First-principles data

formula & space group & case & functional & remark & energy of the lowest plasmon for the best-conducting or the mean polarisation [eV] \\
\hline
rutile-type OsO$_2$ & - & - & r2SCAN, for the best-conducting or the mean polarisation & - & 2.63 \\
CsY$_4$Se$_5$ & P$\bar{6}$m2 & - & r2SCAN+rVV10, for the best-conducting or the mean polarisation & above a zero of ε1 at 0.43 eV that is too damped to count & 2.23 \\
LiPd$_2$Al$_4$ & R$\bar{3}$m & - & r2SCAN, for the best-conducting or the mean polarisation & - & 2.39 \\
ZrCu$_2$Zn & Fm$\bar{3}$m & - & r2SCAN+rVV10, for the best-conducting or the mean polarisation & above a zero of ε1 at 2.15 eV that is too damped to count & 14.78 \\
Li$_4$Mg$_2$Pt$_3$Ge$_3$ & P3m1 & - & r2SCAN, for the best-conducting or the mean polarisation & - & 2.40 \\
LaAgCd & P$\bar{6}$m2 & wavelength: 633, thickness: 10 & r2SCAN, for the best-conducting or the mean polarisation & - & 3.83 \\
CuTe & Cmcm & - & r2SCAN, for the best-conducting or the mean polarisation & above a zero of ε1 at 1.74 eV that is too damped to count & 15.91 \\
BiTe$_2$ & P$\bar{3}$m1 & wavelength: 250, thickness: 10 & PBEsol, for the best-conducting or the mean polarisation & - & 5.15 \\
Na2Li4Au3In3 & I-4m2 & - & r2SCAN, for the best-conducting or the mean polarisation & - & 2.78 \\
LiHg$_2$In$_2$ & I4/mmm & - & r2SCAN+rVV10, for the best-conducting or the mean polarisation & - & 10.29 \\
BiThN & P4/nmm & wavelength: 1064, thickness: 10 & r2SCAN, for the best-conducting or the mean polarisation & - & 14.13 \\
BaMgBi$_2$ & I4/mmm & wavelength: 633, thickness: 10 & r2SCAN, for the best-conducting or the mean polarisation & - & 1.64 \\
TiBCl & P-3m1 & wavelength: 633, thickness: 10 & PBEsol, for the best-conducting or the mean polarisation & - & 5.87 \\
LiCuTi$_2$O$_3$ & P4/mmm & wavelength: 633, thickness: 10 & r2SCAN, for the best-conducting or the mean polarisation & above a zero of ε1 at 1.88 eV that is too damped to count & 3.08 \\
VCoB & Pnma & wavelength: 450, thickness: 10 & PBEsol, for the best-conducting or the mean polarisation & - & 10.21 \\
PtInAl & Cmce & - & r2SCAN, for the best-conducting or the mean polarisation & - & 14.55 \\